Computed values

[RPBE//rev-vdW-DF2] Ru(acac)3 adsorbed on Al-terminated RuAl(100) precovered with 14.9 Al per nm², 1.61 nm² cell, acac: acetylacetonate (remark: the same calculation in rev-vdW-DF2 missed its lab check on clean surfaces; the layer is metastable; it binds differently on the clean surface): shift in adsorption energy vs. the clean surface (positive if weaker) = 0.07 eV
[r2SCAN+rVV10] monoclinic HfO2(001) bearing 7.6 bridging OH per nm² (hydroxylated), reaction O-H* + SiH2(NEt2)2 → O-SiH2(NEt2)* + HNEt2 (first ligand exchange), 1.06 nm² surface cell (remark: this method missed its lab check on barriers): overall energy barrier including desorption (largest rise from any state to a subsequent one) = 0.63 eV
[ωB97X-D3(BJ)] saddle point for the gas-phase AlH(CH3)2 + PH3 → AlH(CH3)(PH2) + CH4 protonolysis reaction, on the S = 0 spin surface: d(H–C) of the forming bond = 1.53 Å, Mayer bond index for the forming H-C bond = 0.29
[PBEsol on HSE06 geometries] GaN, Mn_Ga-Si_Ga pair, charge 0, spin 5/2, about Cs symmetry, nucleus: Ga with 4 N at 1.91 to 1.96 Å, 3.18 Å from the atom with the most spin (remark: the isotropic part lacks core polarization): isotropic hyperfine parameter a(⁶⁹Ga) = 11.1 MHz, b(⁶⁹Ga) (axial hf term, A∥ = a + 2b) = 0.70 MHz
[RPBE] dangling bond of Si3≡Si• type near the Si(001)/Al2O3 interface, 0.5 Å into the Si from interface 2, the lower (001) face of Si against Al2O3, total charge 0, reaction: among the atoms of Si-Cl + H2O, a step that breaks Si-Cl, Al-O and O-H and forms Si-O, Al-Cl and O-H (remark: one path at one site in one model; not checked against measurements): initial-state energy relative to the isolated neutral passivated site and gas-phase H2O = 0.87 eV
[r2SCAN molecular dynamics] BN, primary N recoil, hexagonal BN structure, bonded to 3 B, 192-atom cell at 0 K, at r2SCAN+rVV10's lattice, kicked about 3° off [-1010], 3° from pointing at a bonded neighbour, on a line that passes 0.1 Å from the B atom 1.4 Å ahead, one trajectory after a recoil of 88.7 eV: E_kin of the PKA at 291.76 fs = 0.26 eV
[TASK on r2SCAN+rVV10 geometries] shorted metal/AlN/metal structure ((0001)-oriented wurtzite film, Ru(0001) electrodes), 8 cation planes thick, hcp Ru strained to fit the film, abrupt single-domain model, with 2/3 N added for each outermost cation at its top interface, polarized toward the top interface (remark: not checked against measurements): Ez in the film (+z along the out-of-plane polarization) = -0.7 MV/cm
[DFT-r2SCAN] amorphous InGaZnO4 of low density (5.53 g/cm³), In atom (bonded to 5 O; 3.81 Å from the defect) at an O vacancy (charge 0; the missing O was bonded to 2 In and 2 Ga; nearest metals Ga at 1.8 Å, In at 1.9 Å, Ga at 2.4 Å, In at 2.6 Å and Ga at 3.4 Å) (remark: not checked against measurements; a learned potential made the glass; with the core hole its sign may differ): initial-state In 1s core-level shift (CLS) from the mean In binding energy in the defect-free film = 0.00 eV, In 1s binding energy shift in the initial-state approximation, relative to the same atom without the defect = 0.04 eV
[ωB97M-V//ωB97X-D3(BJ)] the gas-phase dissociative electron attachment e⁻ + ScCl3(SMe2) → ScCl2(SMe2)⁻ (as loosely held pieces) + Cl (remark: not checked against measurements): Eth (thermochemical, 0 K) = 4.67 eV
[RPBE on rescaled r2SCAN geometries] added nitrogen atom in amorphous Ti35Si22N43, single configuration, highest saddle point along the easiest infinite (percolating) pathway, Si/Ti/Ti neighbours at 1.71/1.92/2.15 Å, no zero-point correction (remark: not checked against measurements; exchange with the host's own atoms wasn't searched, and may be easier; for H in metallic glasses such barriers are mostly above the measured ones; a learned potential made the glass): activation energy of permeability (per atom, from N2 gas) = 1.52 eV
[DFT-HSE06] HfSiO4 (space group I41/amd), P on Si's site next to P on Si's site, in its lowest form at each charge (remark: the pair may not be bound; not checked against measurements): E(0/2+) - E_VBM = 5.48 eV, pressure derivative of the (+2/0) level position above the valence-band maximum = 18 meV/GPa, ∂(E_CBM − ε(+2/0))/∂P = 7 meV/GPa
[DFT-HSE06] HfO2:(Ca,Mo) in the polar Pca2₁ phase, on 3.12% and 3.12% of cation sites respectively, zero stress, single Hf30CaMoO64 SQS, single domain, axis 1 ∥ long axis, axis 3 ∥ P (fluorite reference) (remark: not checked against measurements): stiffness tensor element c11 = 302 GPa, stiffness tensor element c22 = 394 GPa, stiffness tensor element c33 = 388 GPa, stiffness tensor element c23 = 121 GPa, stiffness tensor element c13 = 79 GPa, stiffness tensor element c12 = 111 GPa
[rev-vdW-DF2] loss of cyclo[C(CHCH3)CHCHCHCH] from adsorbed Ir(cyclo[C(CHCH3)CHCHCHCH]), leaving adsorbed Ir and adsorbed cyclo[C(CHCH3)CHCHCHCH], on iridium(111) covered beforehand with 3.9 N per nm², 1.03 nm² surface supercell (remark: this method puts whole depositions too far uphill): ΔE_rxn (species adsorbed separately) = 0.36 eV
[PBEsol on HSE06 geometries] α-Al2O3 (space group R-3c), Mg_Al-Zr_Al pair, charge +1, spin 1/2, about C1 symmetry, nucleus: Al with 6 O at 1.81 to 2.01 Å, 1.84 Å from the atom with the most spin (remark: the isotropic part lacks core polarization): ²⁷Al isotropic hyperfine coupling constant = -18.1 MHz, ²⁷Al anisotropic hyperfine constant b (A∥ = a + 2b) = 0.52 MHz
[DFT-r2SCAN] IrSi (space group Pnma), Nb on Si's site, rich limits set by the pure elements or spontaneous vacancies, ignoring other compounds (remark: not checked against measurements): Nb impurity formation energy in the Ir-rich limit, referenced to bulk Nb = -0.06 eV, Nb impurity formation energy in the Si-rich limit, referenced to bulk Nb = 1.40 eV
[DFT-r2SCAN] W dissolved interstitially in a-SiCN:H with 39% H, defect charge 0, ensemble average over cells (remark: the glass is a bond-switching model; charge or spin leaves the guest in some cells; an electronic state is unsure; a saddle is unconfirmed): W Bader charge, transition-state configuration of migration = 1.25 e, transition-state total magnetic moment for migration = 0.5 μB, d_min(W–X), X = any atom, migration saddle point = 1.65 Å, distortion energy of the amorphous matrix at the saddle point for migration = 13.18 eV
[a mean-field microkinetic model on rev-vdW-DF2 (worse than guessing on published processes)] thermal ALD of Cu on Cu(111) from [Cu(N,N'-diisopropylacetamidinate)]2, then H2, doses: 10 Pa for 2 s then 100 Pa for 10 s, with 5 s purges, iPr-amd: N,N'-diisopropylacetamidinate (remark: this model missed its lab check; the precursor already loosens a ligand as it lands; the model has no sink for the precursor's carbon, so any that stays limits growth; no sign that the precursor is stable; rests on which adsorbates are assumed to crowd each other; near this end, growth that counts as self-limited may still rise with the dose): high-temperature end of the ALD window for a scan from 50 to 400 °C = 75 °C
[TASK on r2SCAN geometries] In2O3 in the Ia-3 structure with 3.12% substitution of In by P (9.5×10²⁰ cm⁻³), neutral dopant in a periodic supercell, site coordinated by 6 O, undoped r2SCAN lattice parameters, site symmetry 2, without SOC (remark: not checked against measurements): EF − E_CBM = 1.570 eV
[DFT-r2SCAN] In-Ga-O in the amorphous phase (In:Ga at. ratio 1:2), O atom (bonded to 3 Ga; 3.16 Å from the defect) at interstitial H (charge +1; as a hydroxyl; nearest metals Ga at 2.5 Å, Ga at 2.7 Å, Ga at 2.7 Å, In at 2.7 Å and Ga at 3.3 Å) (remark: not checked against measurements; a learned potential made the glass; without the cell's charged background, about 0.2 eV higher per unit of positive charge; with the core hole its sign may differ): initial-state O 1s core-level shift (CLS) from the mean O binding energy in the defect-free film = 0.63 eV, O 1s binding energy shift in the initial-state approximation, relative to the same atom without the defect = 0.10 eV
[TASK on r2SCAN+rVV10 geometries] Mo-site-doped 2H-MoTe2 (P63/mmc) with an atomic ratio V/(Mo + V) of 4.17% (5.4×10²⁰ cm⁻³), layered bulk crystal, periodic neutral dopants, pristine r2SCAN+rVV10 cell, no SOC (remark: the same calculation in HSE06 missed its lab check): rigid-band c-axis hole optical mass of the dopant-free host at the same carrier concentration = 2.01 m_e, hole optical effective mass perpendicular to c from the rigid bands of the pristine host at equal carrier density = 0.926 m_e
[RPBE] dangling orbital on indium coordinated by two P and one O in the vicinity of the interface that Al2O3 forms with the In-terminated (001) surface of InP, 0.5 Å into the InP from interface 1, the upper cation-terminated (001) face of InP against Al2O3, total charge 0, reaction: In-H → bare In + H on a nearby anion (remark: one path at one site in one model; not checked against measurements): forward activation energy = 0.87 eV, energy of the transition state relative to the final state = 0.37 eV, energy difference between final and initial states, E_f − Ei = 0.50 eV
[r2SCAN on r2SCAN+rVV10 geometries] antipolar Pbca ZrO2 (211) slab in vacuum (5 cation layers), indexed in a 10.1 × 5.3 × 5.1 Å basis, double-sided replacement of oxygen with NH, 4 per side per 91 Å² cell (remark: not checked against measurements): specific surface energy (mean of both faces, relative to the crystal and free NH3 and H2O at 0 K) = 2.02 J m-2, energy with respect to the bulk monoclinic (P21/c) phase and isolated NH3 and H2O molecules at 0 K = 614.3 meV per cation, energy of the parent bulk crystal relative to the bulk monoclinic (P21/c) phase = 39.8 meV per cation, ΔE_rxn of the bare slab with NH3, evolving H2O, per O exchanged for NH (negative if exothermic) = 1.105 eV
[LC-ωPBE-D3(BJ)/SMD//B3LYP-D4] the aqueous cleavage of the Si-C bond of SiF3-CH2SiH3 (a cluster model of SiC or SiCO) by NH2O⁻, 3 further explicit waters, etchant at 1 mol/L, associative path (remark: this method missed its lab check): Δ‡G at 25 °C (greatest increase from the reactants or any preceding local minimum, counting those off the path) = 133.3 kJ/mol, log10 k (Eyring, per bond, k in s⁻¹, 25 °C, 1 M etchant) = -10.6
[optB86b-vdW on r2SCAN geometries] Mo2N (space group I41/amd), Cr_i migration (remark: not checked against measurements; the host's order may not be its lowest; the perfect host can distort, which makes this less sure): migration energy along [001] = 0.19 eV, migration energy for three-dimensional diffusion = 0.31 eV, highest saddle-point energy along the Cr diffusion path relative to bulk Cr = 4.59 eV
[G0W0 from r2SCAN + r2SCAN relaxation energies] cubic La2O3 (space group Ia-3), C_La center, substitutional on Wyckoff letter d (multiplicity 24), surrounded by 6 oxygen atoms averaging 2.45 Å away (remark: r2SCAN misplaces the host's 4f levels; a lower state may be missing; the host's gap may be too narrow; not converged with the cell's size; not checked against measurements): E(-/+) - E_VBM = 3.62 eV
[optB88-vdW//rev-vdW-DF2] adsorbed CH3OH on Mo(321) with preadsorbed Br at 6.3 atoms/nm², 1.11 nm² surface supercell (remark: the same calculation in rev-vdW-DF2 missed its lab check on clean surfaces): adsorption energy ΔE_ads (exothermic negative) = -0.81 eV, shift in adsorption energy vs. the clean surface (positive if weaker) = 0.24 eV
[RPBE on r2SCAN geometries] TiSi (space group Pnma), vanadium diffusion via vacancies, on the Ti site, paired with a V_Ti, axes b < c < a (remark: not checked against measurements; activation energies built on it missed their lab check): migration energy along [010] = 3.20 eV, upper limit on the migration energy for diffusion in all three dimensions = 3.36 eV, energy of the highest solute–vacancy exchange transition state above the lowest-energy solute–vacancy pair = 3.20 eV
[DFT-r2SCAN] cubic TiSrO3, C_O center: QTAIM charge of the C atom with the defect in the +6 charge state = 2.26 e
[rev-vdW-DF2] clean Ru(0001), ordered monolayer of the carboxylic acid C12H25NO2 (R-COOH → RCOO* + ½ H2, R = 11-aminoundecyl), 5.29 molecules/nm², 1 per cell (remark: this kind of calculation missed its lab check): adlayer thickness from the outermost atom of the uncoated surface to that of the adsorbates, disregarding hydrogen = 17.8 Å
[LAK ΔSCF on r2SCAN geometries] Ga-Zn-O in the amorphous phase (Ga:Zn at. ratio 1:2), O atom (neighbours Ga at 1.85 Å (which has 4 O), Zn at 2.02 Å (4 O), Zn at 2.07 Å (4 O), Zn at 2.15 Å (5 O)), quenched sample no. 3, free of defects (remark: not checked against measurements; a learned potential made the glass): oxygen 1s core-level binding energy minus its mean value in the film without defects = 0.10 eV
[DFT-r2SCAN] a-InGaZnO (In:Ga:Zn = 10:1:1), O atom (bonded to 3 In; 3.74 Å from the defect) at interstitial H (charge +1; as a hydroxyl; nearest metals Zn at 2.5 Å, In at 2.8 Å, In at 2.9 Å, In at 3.0 Å and In at 3.0 Å) (remark: such values missed their lab check; a learned potential made the glass; the structure isn't a minimum in HSE06; includes a lasting rearrangement of the glass): ¹⁷O quadrupolar coupling constant C_Q = 5.67 MHz, ηQ = 0.62
[HSE06 on r2SCAN geometries] amorphous Ga-Zn oxide (Ga:Zn = 5:1), Ga atom (bonded to 5 O; 3.20 Å from the defect) at interstitial H (charge -1; as a hydroxyl; nearest metals Ga at 2.4 Å, Ga at 2.6 Å, Zn at 2.7 Å, Ga at 3.0 Å and Ga at 3.2 Å) (remark: such values missed their lab check; a learned potential made the glass; metals trap two of the electrons; includes a lasting rearrangement of the glass): ⁷¹Ga NMR quadrupolar coupling parameter C_Q = 6.4 MHz